{"formula": "MgSc₃Co₂", "sg": "P4/mmm, no. 123", "xc": "r2SCAN meta-GGA", "bulk modulus B0 [GPa]": 72}
{"formula": "TiGaB", "sg": "P-6m2, no. 187", "xc": "DFT-LDA", "average DOS within approximately ±0.2 eV of the Fermi level [states/eV per atom]": 0.162, "Fermi velocity averaged over the Fermi surface [10⁵ m/s]": 3.080, "shear modulus (VRH average) [GPa]": 114.2, "Hill-averaged Young's modulus [GPa]": 282.8, "elastic constant C11 [GPa]": 351.0, "elastic constant C12 [GPa]": 174.1}